## SrCa4Ag2(100) (P21/m), 7.7-Å-thick slab
LDA results
DOS within ~0.2 eV of E_F: 0.830 states/eV per atom

## YScGa(100) (P4/nmm), 12.7-Å-thick slab
HSE06 results
DOS within ~0.2 eV of E_F: 0.856 states/eV per atom

## Si2CGe (Fmm2)
r2SCAN results
DOS within ~0.2 eV of E_F: 0.037 states/eV per atom

## CaCu2Al2(100) (I4/mmm), 8.3-Å-thick slab
r2SCAN results
remark: doubtful
DOS within ~0.2 eV of E_F: 0.484 states/eV per atom

## Ta2MoCo(110) (P4/mmm), 8.9-Å-thick slab
SG4 results
DOS within ~0.2 eV of E_F: 0.832 states/eV per atom

## LaCoGeN(100) (P4/nmm), 7.6-Å-thick slab
r2SCAN+rVV10 results
DOS within ~0.2 eV of E_F: 0.370 states/eV per atom

## YCuSb2 (P4/nmm), (100) surface, 4.3 Å film
r2SCAN results
DOS within ~0.2 eV of E_F: 0.137 states/eV per atom

## TiIrPt (P63/mmc)
optB88-vdW results
DOS within ~0.2 eV of E_F: 0.648 states/eV per atom

## Hf6CN5(010) (Cmmm), 20.4-Å-thick slab
PBEsol results
DOS within ~0.2 eV of E_F: 0.258 states/eV per atom

## Mg2Pd5Al (Pbam), (100) surface, 13.5 Å film
PBEsol results
DOS within ~0.2 eV of E_F: 0.324 states/eV per atom

## Ag4CuZn5 (P4/mmm), (110) surface, 6.3 Å film
HSE06 results
DOS within ~0.2 eV of E_F: 0.266 states/eV per atom

## NbNi (P4/mmm)
optB88-vdW results
DOS within ~0.2 eV of E_F: 0.894 states/eV per atom
average band velocity magnitude at E_F: 4.536 10⁵ m/s

## kotulskite (palladium monotelluride), (10-10) face, 10.8-Å-thick slab
SOGGA results
DOS within ~0.2 eV of E_F: 0.462 states/eV per atom

## Sc2BiSe(11-20) (R3m), 3.9-Å-thick slab
PBEsol results
DOS within ~0.2 eV of E_F: 0.804 states/eV per atom

## MgScPt (Pnma), (001) surface, 16.5 Å film
HSE06 results
DOS within ~0.2 eV of E_F: 0.475 states/eV per atom

## YCuIn (P-62m)
PBEsol results
remark: doubtful
DOS within ~0.2 eV of E_F: 0.447 states/eV per atom

## BaAuGa2(001) (Cmcm), 7.2-Å-thick slab
PBEsol results
DOS within ~0.2 eV of E_F: 0.523 states/eV per atom

## MnCu2Al Heusler alloy (Fm-3m), (110) surface, 4.1 Å film
HSE06 results
DOS within ~0.2 eV of E_F: 0.376 states/eV per atom
largest atomic spin magnetic moment: 4.395 Bohr magnetons

## DyAgTe2 (P-421m)
PBEsol+SOC results
DOS within ~0.2 eV of E_F: 2.055 states/eV per atom
largest atomic spin magnetic moment: 4.556 Bohr magnetons
maximum absolute site-resolved orbital moment m_orb: 3.220 Bohr magnetons

## CaLaPd4Ga2, (11-20)-oriented film, ≈9-Å-thick layer
r2SCAN results
DOS within ~0.2 eV of E_F: 0.542 states/eV per atom

## La2RhAs2(11-20) (P63/mmc), 8.5-Å-thick slab
r2SCAN results
DOS within ~0.2 eV of E_F: 0.677 states/eV per atom

## La4InGa3 (R-3m), (11-20) surface, 8.0 Å film
HSE12s results
remark: doubtful: the cell's symmetry or starting geometry may have kept it from a lower structure
DOS within ~0.2 eV of E_F: 0.987 states/eV per atom

## WRuNi2 (I-4m2), (100) surface, 7.4 Å film
r2SCAN results
DOS within ~0.2 eV of E_F: 1.025 states/eV per atom

## TaNb4 (I4/m)
OFR2 results
DOS within ~0.2 eV of E_F: 1.499 states/eV per atom

## TiWNi2Si2 (P21/m), (010) surface, 5.4 Å film
HISS results
DOS within ~0.2 eV of E_F: 0.318 states/eV per atom

## Sr3MgIn2, (110) film, about 9 Å thick, with Cd for the outermost In
HSE06 results
remark: doubtful
DOS within ~0.2 eV of E_F: 0.666 states/eV per atom

## Hf4C2AsSe(11-20) (P-6m2), 8.5-Å-thick slab
rVV10 results
DOS within ~0.2 eV of E_F: 0.487 states/eV per atom

## TaSn2PtSe8 (Pm), sheet, 1 layer
HSE06+D3(BJ) results
DOS within ~0.2 eV of E_F: 0.203 states/eV per atom

## AuInBi (P3m1)
BEEF-vdW results
remark: doubtful
DOS within ~0.2 eV of E_F: 0.409 states/eV per atom

## NbMoN (P3m1)
HSE06 results
DOS within ~0.2 eV of E_F: 0.513 states/eV per atom
average band velocity magnitude at E_F: 6.826 10⁵ m/s

## BaTiH4 (R-3m)
LDA results
DOS within ~0.2 eV of E_F: 0.523 states/eV per atom

## CoCu2Al(11-20) (R3m), 5.2-Å-thick slab
r2SCAN results
DOS within ~0.2 eV of E_F: 0.520 states/eV per atom
spin polarisation near the Fermi level: -23.02 %
largest atomic spin magnetic moment: 1.796 Bohr magnetons